First-principles data

DFT-PBEsol run on epsilon-TaN (P-62m, #189), (10-10) slab, 16.4 Å thin film finished: surface energy γ = 2.98 J/m^2
PET-OMAD-S (machine-learned potential) run on HfZr2N3 (Immm), (001) surface, 19.3 Å film finished: surface energy γ = 2.69 J/m^2
DFT-PBEsol run on FeB-type ZrSi, (010) slab, 9.5 Å thin film (remark: doubtful: it includes the strain energy of another functional's geometry) finished: surface energy γ = 2.02 J/m^2
PET-OMat-S (machine-learned potential) run on beta-Ge3N4, (0001) slab, 7.7 Å thin film finished: surface energy γ = 1.95 J/m^2
DFT (LDA) run on GeSe2 (Fdd2, #43), (010) slab, 15.5 Å thin film finished: surface energy γ = 0.36 J/m^2
MEAM (force field) run on CrFe2 (P-3m1), (10-10) surface, 3.4 Å film finished: surface energy γ = 2.68 J/m^2
DFT-r2SCAN run on AlN (F-43m), (110) surface, 9.3 Å film (remark: doubtful: it includes the strain energy of another functional's geometry) finished: surface energy γ = 2.48 J/m^2
DFT-PBEsol run on NaCuSe (P4/nmm, #129), (100) slab, 10.1 Å thin film finished: surface energy γ = 0.45 J/m^2
PET-OMAD-S (machine-learned potential) run on InAlP2 (R3m, #160), (11-20) slab, 6.0 Å thin film finished: surface energy γ = 0.84 J/m^2
DFT-PBE run on Cd2SSe (R3m, #160), (11-20) slab, 8.4 Å thin film (remark: doubtful: it includes the strain energy of another functional's geometry) finished: surface energy γ = 0.36 J/m^2
MACE-MPA-0 (machine-learned potential) run on CoCu3 (P4/mmm, #123), (110) slab, 5.2 Å thin film finished: surface energy γ = 1.62 J/m^2
DFT-PBEsol run on HfPtSi (Pnma, #62), (010) slab, 7.7 Å thin film finished: surface energy γ = 2.54 J/m^2
MACE-MPA-0 (machine-learned potential) run on NiCu5 (C2/m), (010) surface, 3.6 Å film finished: surface energy γ = 1.53 J/m^2
EAM (force field) run on Fe2CoCu (Pmmm, #47), (110) slab, 6.0 Å thin film finished: surface energy γ = 1.50 J/m^2
rev-vdW-DF2 run on YScPb (I4/mmm, #139), (100) slab, 9.0 Å thin film (remark: doubtful: it includes the strain energy of another functional's geometry) finished: surface energy γ = 1.29 J/m^2
DFT-PBEsol run on TiNbO4 (Cmmm), (100) surface, 6.6 Å film finished: surface energy γ = 0.64 J/m^2